[BEEF-vdW] CMgSbSc2 (P4/mmm): lowest optical phonon frequency at Γ (imaginary shown as negative) = 127.4 cm^-1
[PET-OMat-S (machine-learned potential)] Nb2InC (R3m): lowest optical phonon frequency at Γ (imaginary shown as negative) = 85.51 cm^-1
[GGA-PBEsol] NbS (P-6m2), +2% biaxial strain in (10-10), no Poisson relaxation: lowest optical phonon frequency at Γ (imaginary shown as negative) = 336.4 cm^-1
[PET-MAD-S 1.6+D3(BJ) (machine-learned potential)] Ba4Ge3O10 (I4/mmm), +1.5% uniaxial strain along [110]: lowest optical phonon frequency at Γ (imaginary shown as negative) = 66.95 cm^-1
[GGA-PBEsol] Ag2ZnGeSeTe3 (Cm), on the lattice of Ag2CdGeSeTe3: lowest optical phonon frequency at Γ (imaginary shown as negative) = 38.35 cm^-1
[r²SCAN] Ni2PtW (I-4m2): lowest optical phonon frequency at Γ (imaginary shown as negative) = 142.5 cm^-1
[HSE] O4Rb4Ru (C2/m), under +1.12% shear between [100] and [010]: lowest optical phonon frequency at Γ (imaginary shown as negative) = 71.31 cm^-1
[HSE] Cd4MgSe2Te3 (Imm2): lowest optical phonon frequency at Γ (imaginary shown as negative) = 31.08 cm^-1